Simulation summary

1. Sc₂AlSiSe₄ (P-3m1, no. 164): HSE06 hybrid DFT calculated least direct gap 1.58 eV, calculated band gap with spin-orbit coupling 0.95 eV, density 3.70 g/cm³, energy above competing phases 40 meV/atom
2. defect spinel Zn₂Ti₃O₈: HSE06 hybrid DFT calculated least direct gap 4.42 eV
3. Sr₃Mg₂As₂Se₂ (R-3m, no. 166): HSE06 hybrid DFT calculated least direct gap 2.78 eV, calculated band gap with spin-orbit coupling 2.05 eV
4. ZnAl₃GeN₅ (P2₁, no. 4): HSE06 hybrid DFT calculated least direct gap 4.54 eV
5. omeiite (OsAs₂) (Pnnm, no. 58): HSE06 hybrid DFT calculated least direct gap 1.61 eV, calculated band gap with spin-orbit coupling 1.22 eV; vs expt.: optical gap = 0.9 eV (300 K, direct)
6. RbSc₃Ta₂W₂O₁₆ (C2/c, no. 15): HSE06 hybrid DFT calculated least direct gap 5.01 eV, calculated band gap with spin-orbit coupling 4.95 eV, density 6.59 g/cm³, energy above competing phases 29 meV/atom
7. LaGdUO₆ (P2₁/m, no. 11): HSE06 hybrid DFT calculated least direct gap 3.36 eV
8. inverse spinel zinc orthostannate (Imma, no. 74): r²SCANh calculated least direct gap 2.57 eV, calculated band gap with spin-orbit coupling 2.57 eV, density 6.47 g/cm³, energy above competing phases 19 meV/atom; vs expt.: Zn2SnO4 (spinel, Fd-3m): density = 6.393 g/cm³ (X-ray density)